Simulation summary

When Ga2TeSe2 in I4_1md is calculated with r2SCAN+rVV10, the formation enthalpy is -0.59 eV atom⁻¹.

When AgInTe2 in I-42d is calculated with HSE06+D3, the computed E_g^dir is 1.12 eV, the computed band gap in the presence of spin-orbit coupling is 0.88 eV, the volumetric mass density is 6.14 g cm⁻³ and the E_compound − E_competing phases is -11 meV/atom. When AgInTe2 (I-42d) is measured, the smallest direct gap is 1.12 eV (300 K, absorption), the band gap is 1.0 eV (approximate) and the density is 6.12 g/cm³ (chalcopyrite, X-ray).

We ran phonons at Γ and the response to a field (r2SCAN) on NaZn2GaTe4 in I-42m and found that its low-frequency dielectric constant used as input to AMSET is 10.1 and its effective phonon energy for polar optical scattering is 23 meV.

When CdCl2-type NiO2 is calculated with r2SCAN+U, the formation enthalpy is -0.69 eV atom⁻¹.

When MnPdGe in P-62m is calculated with r2SCAN, from the optical spectrum, the plasma frequency of the conduction electrons is 4.13 eV.

We ran DFT-r2SCAN on the (101) surface of bct Sn in I4/mmm and found that its vacuum work function is 4.04 eV. As measured, Sn (A5, I41/amd) has a work function of 4.31 eV (photoelectric).

We ran DFT-r2SCAN on the (100) facet of rutile MgF2 and found that its E_surf is 0.88 J/m².

We ran G0W0@r2SCAN on Sn2SeBr2 in R-3m (start: r²SCAN) and found that its minimum over k of E_c(k) − E_v(k) in r2SCAN-based G0W0 is 1.52 eV and its G₀W₀/r²SCAN gap difference E_g(direct) − E_g(fundamental) is 0.00 eV.

We ran DFT-r2SCAN on the (010) surface of CrB-type VB in Cmcm and found that its vacuum work function is 3.81 eV.

We ran r2SCAN+rVV10 on KTbZnTe3 in Cmcm and found that its volume per atom is 32.4 Å³ per atom.

We ran r2SCAN+rVV10 on CaBi2 in Cmcm and found that its lowest plasma frequency ω_p along any direction is 1.84 eV, its ħω_p (largest principal component) is 5.97 eV, its ω_p (E ∥ a) is 5.87 eV, its plasma energy along the b direction is 1.84 eV, its unscreened plasma frequency along c is 5.97 eV and its rms Fermi velocity is 9.76 10⁵ m/s.

We ran DFT-r2SCAN on the (131) surface of HoCd3Pb in Cmmm and found that its vacuum work function is 3.86 eV.